Computed values

PBE0-D3(BJ)//ωB97X-D3(BJ) predicts that dissociative electron ionisation of isolated Sn(SiH3)3 (products: Sn(SiH3)2, SiH3⁺, 2 e⁻) (remark: not checked against measurements) has a thermochemical threshold energy at 0 K of 10.23 eV. CCSD(T)//PBE0-D3(BJ) predicts that the gas-phase reaction AlH2(EtCp) → AlH + EtCpH (EtCpH: 1-ethylcyclopentadiene) (remark: not checked against measurements) has a reaction enthalpy at 298 K of 192.5 kJ/mol. r2SCAN+rVV10 predicts that In_5 cluster on low-cristobalite SiO2(101) with 4.9 single silanol groups per square nanometre (most stable horizontal arrangement) (remark: the flat form isn't level) has a shortest In-In distance within the cluster of 2.83 Å, a shortest distance to a surface O atom of 2.61 Å, a net Bader charge on the cluster of 0.29 e, a net Hirshfeld spin moment on the cluster of 0.9 μB and an adhesion energy against the free cluster frozen in this shape (positive if bound) of 1.41 eV. r2SCAN+rVV10 gives a free-standing (001) slab of polar orthorhombic (Pca21) Hf0.5Zr0.5O2 with 6 cation layers (polar axis c, Hf and Zr in alternate planes, with 1 × (O replaced by N on the positive face and H⁺ added on the negative face) per 26 Å² cell) (remark: not checked against measurements) a surface stress along the cell's 5.04 Å edge (positive if tensile) of 1.59 N/m, a surface stress perpendicular to the cell's 5.04 Å edge (positive if tensile) of 1.97 N/m and a magnitude of the shear surface stress along the cell's 5.04 Å edge of 2.40 N/m.